Mg5S2Te3 (space group I-4m2)
functional: r2SCAN
theoretical band gap: 2.91 eV

NbW3C4 (space group Amm2)
functional: PET-MAD-S 1.6 (machine-learned potential)
volume per atom: 10.8 A^3/atom

MgGa2GeO6 (space group R3)
functional: PBEsol
heat of formation: -2.06 eV/atom

ScBSe3 (space group R-3c)
functional: PBEsol
lowest ω_opt(Γ) (< 0 if imaginary): 38.61 1/cm
ε_∞ (isotropic average): 9.584
average κ_L at room temperature: 2.474 W/mK
lattice thermal conductivity κ_⊥ (normal to c) at room temperature: 2.356 W/mK
κ_ph ∥ c at room temperature: 2.711 W/mK
orientation-averaged phonon thermal conductivity at room temperature for isotopically pure material: 2.512 W/mK

Fr2SnCl4 (space group I4/mmm), on the lattice of Fr2GeCl4
functional: MS0
theoretical smallest direct gap: 1.257 eV

dibarium germanate (space group I4/mmm), +1% uniaxial strain along [001]
functional: rigid-ion Morse (force field)
volume per atom: 14.7 A^3/atom

Zn3LaCd2 (space group P6/mmm), on the lattice of Mg2LaZn3
functional: HSE06
theoretical band gap: 0.00 eV

zinc-blende beryllium selenide
functional: r2SCAN
Hill-averaged Poisson ratio: 0.215
longitudinal wave speed c_L in a polycrystal: 6.056 km/s
shear sound speed (polycrystalline): 3.647 km/s
θ_D from the mean sound velocity: 464.8 K

Zn2Cd4SeS3Te2 (space group C2)
functional: MACE-MPA-0 (machine-learned potential)
lowest ω_opt(Γ) (< 0 if imaginary): 34.89 1/cm

molybdenum monophosphide (space group P-6m2), +1% biaxial strain in the (0001) plane
functional: PBEsol
basal-plane resistivity due to electron-phonon scattering at room temperature: 11.95 μΩ cm
e-ph resistivity at room temperature (I ∥ c): 8.673 μΩ cm
λ_ep: 0.267
electron mean free path at room temperature: 10.75 nm

tetragonal YLiO2
functional: MACE-MPA-0+D3(BJ) (machine-learned potential)
remark: doubtful: it relaxed to a cell whose proportions differ from the given one's by over 8%
heat of formation: -3.12 eV/atom

Ru3Ta2Hf (space group P4/mmm), on the lattice of HfZr2Ru3
functional: r2SCAN
mean nearest-neighbour distance: 2.799 Å
average nearest-neighbor distance at the 8-coordinate Ta site: 2.788 Å